K2MgH3F [Immm], at 6 GPa; GGA-PBEsol; static dielectric constant ε_0 6.2
GaAl5N3As3 [P3m1], on the lattice of GaAl5N3P3; rMGGAC; DOS near E_F (about ±0.4 eV) 0.051 states/eV per atom
Ag2HgSnTe4 [I-42m]; HSE06 hybrid DFT; calculated E_gap 0.26 eV
Sr2In2O5 [C2/m]; PET-OMat-S (machine-learned potential); minimum optical phonon frequency ω_min at the Γ point (imaginary modes negative) 95.76 1/cm; average κ_L at 300 K 4.002 W/(m K); directionally averaged lattice thermal conductivity at 300 K without isotope scattering 4.005 W/(m K)
InAl3Sb2As2 [P3m1]; HSE06 hybrid DFT; calculated minimum direct band gap 0.417 eV
NiGe (nickel monogermanide) [P4/nmm], (110) in-plane biaxial strain of -4.5%, no out-of-plane cell relaxation; PET-MAD-S 1.6 (machine-learned potential) (remark: without LO-TO splitting); top zone-centre optical mode 386 1/cm
PdSiGe [Pmn21]; GGA-PBEsol; elastic Debye temperature θ_D 353.5 K
Pb4Be2S3Se3 [C2/m]; LAK (remark: doubtful: it includes the strain energy of another functional's geometry); formation energy from the elements -0.65 eV atom⁻¹
orthorhombic copper metagermanate, (001)-plane biaxial strain: -1%; optB86b-vdW+U (remark: not the ground state); maximum spin magnetic moment on a single atom 0.758 Bohr magnetons
Rb5CuSbAs [R3m]; GGA-PBEsol (remark: doubtful); average high-frequency dielectric constant 6.768; directionally averaged long-wavelength refractive index 2.602
ordered Ga0.75Al0.25 [Pm-3m]; rSCAN; formation energy from the elements 0.12 eV atom⁻¹
MgZn2S2Te [Imm2]; DD-r2SCANH; calculated minimum direct band gap 2.731 eV
In8PAs6Sb [R3m]; GGA-PBEsol; G_H 25.49 GPa; VRH Young's modulus 66.18 GPa; c11 93.37 GPa; c12 38.04 GPa; c13 31.77 GPa; c33 101.3 GPa
Sn2CuIn [P4/mmm]; LDA (VWN) (remark: doubtful); Fermi velocity averaged over the Fermi surface 9.914 10⁵ m/s
GeS2 (germanium(IV) sulfide) [Fdd2], -1.6% axial strain in the [010] direction; PBEsol+D3; calculated minimum direct band gap 2.397 eV
MgSc2Se4 (magnesium scandium selenide) [I-42m], in the MgAl2Se4 lattice; r2SCAN meta-GGA; static dielectric constant ε_0 8.2